Calculated properties

Compound	Space group	Functional	Remark	Formation energy from the elements [eV/atom]
ZnHgSe2	Cmmm	AM05	-	-0.40
YSc4GaN6	Pmmm, #47	AM05	doubtful: it includes the strain energy of another functional's geometry	-1.54
Ga3PBi2	P3m1, #156	r2SCAN	-	-0.07
HgMg3S3Se	R3m, #160	r2SCAN	-	-1.26
CaHe2TiF6	Fm-3m	PBEsol	-	-2.92
Al2S2Se	Cc, #9	PBEsol+D3(BJ)	-	-1.00
In2SnS5	P1, #1	HSE06	-	-0.49
TiOs2Sn	Fm-3m	PET-MAD-S 1.6 (machine-learned potential)	-	-0.34
Rh2AlB2	I4/mmm, #139	PBEsol	-	-0.48
ordered Ba0.25Ca0.75O	P6_3/mmc, #194	r2SCAN	-	-2.88
Ag3Cu	I4/mmm, #139	PBEsol	-	0.08
NbIrCo	P63/mmc	r2SCAN	-	-0.36
LiBa2NbO6	Fm-3m, #225	HSE06	doubtful: it includes the strain energy of another functional's geometry	-2.19
Ni3Ga2Al	P-3m1, #164	SevenNet-0 (machine-learned potential)	-	-0.48
Ag2Ir5	I4/mmm, #139	PBEsol	-	0.13
EuCo2P2	I4/mmm	PBEsol	-	-1.03
Cs2SnCl2Br2	I4/mmm, #139	SevenNet-0 (machine-learned potential)	-	-1.62
SrZn2P4	I4/mmm, #139	LAK	doubtful: it includes the strain energy of another functional's geometry	-0.25
Hf2ZrSSe5	Cm	HSE06+D3(BJ)	-	-1.59
Mg2Rh	C2/c, #15	r2SCAN	-	-0.34
CaPtGeSi2	I4mm, #107	PBEsol	-	-0.68
Sc2GaN3	P2_1/m, #11	PET-OMAD-S (machine-learned potential)	-	-1.43
MgCuP	P63mc	SevenNet-l3i5 (machine-learned potential)	-	-0.40
Sn2Ge7CSi2	P1, #1	r2SCAN	-	0.21
ScZrIn	I4mm	N12	-	-0.28
La2AgSi	Fm-3m, #225	PBEsol	-	-0.43
ordered In0.625Al0.375As	Cm, #8	HSE06	-	-0.45
IrCuAl2	P-6m2, #187	r2SCAN	-	-0.39
ordered Hf0.25Zr0.75Au2	Immm, #71	r²SCAN+SOC	-	-0.66
Al2C	P63/mmc	PET-MAD-S 1.6 (machine-learned potential)	-	-0.08
Ba4As	Pm-3m	WC	-	-0.35
HfAu4Ga	Cmmm, #65	PET-MAD-S 1.6 (machine-learned potential)	-	-0.38